We ran r²SCAN on H interstitial in amorphous In-Ga-Zn-O (In:Ga:Zn = 5:1:3) (charge: -1, H–Zn bonds: 1.63 Å and 1.66 Å, nearest O to H: 2.49 Å) (remark: a learned potential made the glass; this method's wavenumbers just missed their lab check) and found that its highest hydrogen mode frequency, harmonic is 1843 cm⁻¹ and its net charge on H by Bader partitioning is -0.44 e.
When the etch step *AlF3 + HCl(g) → *AlF3-Cl + H (on 1 O) (HCl splitting its H-Cl bond) on fluorinated α-Al2O3(1-102), with 8.2 terminal F and 8.2 bridging F per nm² (1.22 nm² supercell) is calculated with r2SCAN+rVV10 (remark: the saddle covers only a later part of the step; the surface is metastable, as it has a lower form; charges from the smooth valence density), the total Bader charge of the gas-derived atoms at the transition state is -0.04 e.
When the surface reaction SiClI* → SiCl* + I* on the Ni-terminated δ-Ni2Si(100) surface (axes b < a < c) is calculated with harmonic transition-state theory on RPBE//rev-vdW-DF2 (remark: an adsorbate has partly split; the saddle has no imaginary mode on a rigid slab), the log10 of the forward rate coefficient in s⁻¹ at 200 °C is 9.2, the log10 of the forward rate coefficient in s⁻¹ at 300 °C is 9.8 and the log10 of the forward rate coefficient in s⁻¹ at 400 °C is 10.2.
When a rutile TiO2/HfO2 (001) superlattice (3/3 cation-plane stacking, zero stress, Pm symmetry, ideal rutile axes a ≤ b) is calculated with GGA-PBEsol (remark: not checked against measurements; functionals give different space groups), the a-axis lattice constant is 4.721 Å, the lattice parameter b is 4.728 Å, the unit-cell edge length c is 3.081 Å, the V per formula unit is 34.39 Å³ and the max(abs(α − 90°), abs(β − 90°), abs(γ − 90°)) is 0.3 degrees.
When the WF6 crystal (molecular crystal, SG Pnma, 4 f.u./primitive cell) is calculated with PBE0-D4//rev-vdW-DF2 (remark: the same calculation in rev-vdW-DF2 missed its lab check on differences between like compounds; the volume may be wrong, to judge by measurements), the magnitude of the static lattice energy (vibrations neglected) is 41.6 kJ mol⁻¹, the solid-to-gas enthalpy change at 298 K is 36.5 kJ mol⁻¹ and the D4 dispersion correction to the static sublimation energy is 44.7 kJ mol⁻¹.
We ran RPBE on Si2H6 adsorbed on bare Pt(111) (coverage 0.94 per nm², reacted: split into 2 × SiH (on Pt) and 4 × H (on Pt), 4 Si-H and 1 Si-Si bonds opened) and found that its min. d(Si–Pt), adsorbate Si to surface Pt is 2.28 Å.
We ran DFT-LDA on rocksalt MgO with 4 Mg replaced by Be in a supercell of 16 formula units (one quasi-random cell, (001) film at -1% biaxial strain, space group P1, pseudocubic axes a ≤ b, single domain at 0 K and fixed strain) (remark: the same calculation in r2SCAN+rVV10 missed its lab check; r2SCAN+rVV10 misses the rise in permittivity seen in real (Be,Mg)O films) and found that its mean static relative permittivity is 9.90, its total (electronic + ionic) out-of-plane dielectric constant is 10.8, its static dielectric constant ε_0 in the a direction is 9.07, its total (electronic + ionic) dielectric constant along b is 9.81 and its ε_c(0) is 10.8.
When the Σ9 (111)/(-1-15)[1-10] asymmetric tilt grain boundary in CsCl-type NiAl is calculated with LAK + Landauer transport (remark: the same calculation in r2SCAN missed its lab check on pure metals' clean boundaries), the RA is 0.957 fΩ m², the mean reflection coefficient for electrons arriving from the (111) grain is 51.9 %, the mean reflection coefficient for electrons arriving from the (-1-15) grain is 47.6 % and the conductance per area from the Landauer formula is 0.5192 ×10¹⁵ S/m².
When anatase TiO2 co-doped with 2 Y substituting for Ti and 2 interstitial H per 8 formula units (stress-free P1 structure, lowest-energy arrangement identified, parent anatase axes, a ≤ b) is calculated with r2SCAN+rVV10 (remark: this method missed its lab check; the anatase cell is partly reconstructed), the soft-mode frequency along the a axis is 77 cm⁻¹, the soft phonon frequency for polarization along b is 42 cm⁻¹, the soft-mode frequency along the c axis is 238 cm⁻¹, the ratio of the soft-mode dielectric strength to the ionic permittivity along a is 0.19, the soft-mode fraction of the ionic dielectric constant along b is 0.17 and the soft-mode fraction of the ionic dielectric constant along c is 0.16.
We ran PBEsol ΔSCF on r2SCAN+rVV10 geometries on a Si atom (in Cl4H2NSi2; bonded to N, Cl and Si, and to O of the surface) of the adsorbed product of the step O-Si(SiCl3)Cl2* + NH3 → O-Si(SiCl3)Cl(NH2)* + HCl (earlier: Si2Cl6 binds at O-H and loses Cl as HCl; SiCl3 = trichlorosilyl) on (101) surface of α-cristobalite SiO2 with a single-silanol density of 4.9 nm⁻² (surface concentration Γ = 0.61 nm⁻²) (remark: its lab check passed, but had no case like this; the product may have lower forms) and found that its Si 2p3/2 XPS binding energy referred to the vacuum level of the surface before adsorption and calibrated to a single measured peak is 108.03 eV and its Si 2p3/2 binding energy shift relative to the substrate peak is -0.37 eV.
We ran optB88-vdW//r2SCAN+rVV10 on methoxo(methyl)bis(methylcyclopentadienyl)hafnium adsorbed on a full inhibitor layer of butanal (bound by butanal → C4H7O* + ½ H2; 4.0 per nm²) on W(110) (clean surface) (1.48 nm² surface unit cell) (remark: not checked against measurements) and found that its non-dissociative adsorption energy (negative if bound) is -0.95 eV.
When an O atom (bonded to 3 Ga at 1.86 to 1.90 Å) (the highest in coupling of 3 such) in amorphous Ga-Zn oxide (Ga:Zn = 5:1) (defect-free, quenched sample 2) is calculated with r²SCAN (remark: such values missed their lab check; a learned potential made the glass), the ¹⁷O quadrupolar coupling constant C_Q is 5.50 MHz and the quadrupolar asymmetry is 0.26.
We ran r2SCAN+rVV10//rev-vdW-DF2 on SiH* → H* + Si* on Cu(111) (remark: the same calculation in rev-vdW-DF2 missed its lab check) and found that its E_a from the adsorbed reactant is 0.49 eV.
We ran r2SCAN+rVV10 on a perovskite SrTiO3/CaZrO3 (111) superlattice (1 then 1 cation planes per repeat, zero-stress cell, Pc (No. 7)) (remark: not checked against measurements) and found that its effective CN of Ca atoms is 7.2, its largest deviation of Ca from its ideal lattice site is 0.27 Å, its average bond length d_av of Zr is 2.086 Å, its d_min of Zr bonds is 2.076 Å, its effective CN of Zr atoms is 6 and its largest deviation of Zr from its ideal lattice site is 0.03 Å.
We ran r2SCAN+rVV10 on rock salt Al0.67Sc0.33N with In on 8.33% of the cation sites (stress-free, one quasi-random Al28Sc16In4N48 cell) (remark: this method missed its lab check) and found that its energy difference from the wurtzite phase, E − E_wurtzite is 147.8 meV per formula unit.
We ran LC-ωPBE-D3(BJ)/SMD//B3LYP-D4 with no outer waters and a literature proton hydration energy on the aqueous equilibrium [In(C2H4NO2)(H2O)4]²⁺ ⇌ [In(C2H4NO2)(OH)(H2O)3]⁺ + H⁺ (ligand, in any protonation state: glycinate) (remark: the same calculation in ωB97M-V/SMD missed its lab check; the method's mean absolute error on like measurements is 4.1 log units) and found that its acid dissociation constant (pKa) at 25 °C is 2.7.
When the C–H activation step 1,3-CHD(ad) → c-CH2CHCHCHCHCH(ad) + H(ad) on iridium (211) (chd: 1,3-cyclohexadiene) is calculated with harmonic transition-state theory on rev-vdW-DF2 (remark: this method missed its lab check on barriers), the log10 of the forward rate coefficient in s⁻¹ at 200 °C is 8.4, the log10 of the forward rate coefficient in s⁻¹ at 300 °C is 9.2, the log10 of the forward rate coefficient in s⁻¹ at 400 °C is 9.7, the log₁₀(k_−1/s⁻¹), reverse step, per site with θ = 1 for each reacting adsorbate, T = 300 °C is 4.1 and the log10 of the reactive sticking probability at 300 °C is 0.0.
We ran PBEsol on r2SCAN+rVV10 geometries on (0001)-oriented wurtzite Al0.67Sc0.33N between shorted (111)-oriented rhodium electrodes (8 cation layers thick, ordered alloy with minority cations in zigzag chains, fcc Rh strained to match the film, abrupt interfaces, single domain) (remark: the same calculation in HSE06 missed its lab check) and found that its φ_Bn at the interface where P points from the electrode into the film is 1.45 eV, its conduction-band offset from the electrode Fermi level (P toward the interface) is 1.54 eV, its p-type Schottky barrier with polarisation pointing away from the interface is 1.36 eV and its hole barrier Φ_h at the interface with positive bound polarization charge is 1.28 eV.
We ran GGA-PBEsol on polar orthorhombic (Pca21) ZrO2 with Cr on 12.5% of the cation sites and compensating vacancies on 3.12% of the O sites (zero stress, single Zr28Cr4O62 SQS, homogeneous polarization switching via Pbcm, O ions crossing the cation planes) (remark: the same calculation in r2SCAN+rVV10 missed its lab check; includes an atom's hop to another site; real films switch at far lower fields) and found that its forward-switching intrinsic E_c, from the steepest gradient of the energy–polarization path is 19.6 MV/cm and its theoretical intrinsic coercivity from the steepest slope of the polarization-reversal path, backward is 17.9 MV/cm.
We ran PBEsol on HSE06 geometries on a Si vacancy (charge +2; 3.9 Å into the 4H-SiC from the interface at the C face (000-1) of 4H-SiC; nearest its centre are C at 0.5 Å, C at 1.6 Å and C at 1.6 Å) in a stack of SiO2 on the polar faces of 4H-SiC (model 4) (remark: atoms' shifts narrowly missed their lab check; one small model of the interface; atoms move off their sites) and found that its change in Si 2p binding energy on introducing the defect (initial-state model, single atom, higher in value of 2 kinds of site 3.1 Å from the defect centre) is 1.03 eV, its initial-state ΔBE(Si 2p) due to the defect (single atom, lower ΔBE of 2 site types 3.2 Å from defect center) is 0.98 eV, its initial-state ΔBE(Si 2p) due to the defect (avg. of 3 atoms, higher ΔBE of 2 site types 3.2 Å from defect center) is 1.23 eV and its change in initial-state C 1s binding energy caused by the defect at one atom 3.4 Å from its centre is 0.74 eV.
We ran HSE06 on r2SCAN geometries on Na solute atom at an Zn lattice site, coherent TB on (111), in cubic ZnTe (F-43m, No. 216) (rotational twin, charge state -1) (remark: not checked against measurements) and found that its dopant segregation energy at the site closest to the fault plane, taken from the side of the polar fault with the lower dopant energy, negative values meaning segregation is favored is -0.018 eV and its dopant segregation energy at the most favorable site near the fault, taken from the side of the polar fault with the lower dopant energy, negative values meaning segregation is favored is -0.023 eV.
We ran HSE on Ni on Ga's site in zinc-blende GaAs (F-43m) (net spin 2 μB at charge -1 and 1 μB at charge -2) and found that its trap level E_t − E_v (−1/−2) is 1.26 eV and its trap depth E_c − E_t (−1/−2) is 0.09 eV. Experimentally, GaAs (F-43m) has a defect level above the valence band of 0.35 eV (single crystal, for Ni, acceptor, Ni on Ga site, Ni3+/Ni2+, Hall effect vs temperature) and a defect level below the conduction band of 0.4 eV (for Ni, second acceptor, substitutional, listed for 0 K, DLTS).
When a top Zr atom (originally bonded to 6 F) carrying 2 PMe3 on β-ZrF4(100) surface (surface unit cell of 1.54 nm²) is calculated with r2SCAN+rVV10 (remark: a state may be metastable), the Zr Bader charge is 2.71 e, the net Bader charge of all ligands is 0.44 e, the outward atomic displacement of Zr is 0.24 Å, the shortest bond length between the Zr atom and the surface is 2.09 Å and the remaining back-bond count of the Zr atom to the surface is 5.
When a shorted capacitor of wurtzite AlN (0001) between VN(110) electrodes (8 cation planes thick, rock-salt VN strained to fit the film, abrupt single-domain model) is calculated with LDA on r2SCAN+rVV10 geometries (remark: not checked against measurements; the electrode is strained by up to 7.3%; an electrode reconstructed), the out-of-plane E-field in the film (negative if depolarizing) is -2.6 MV/cm.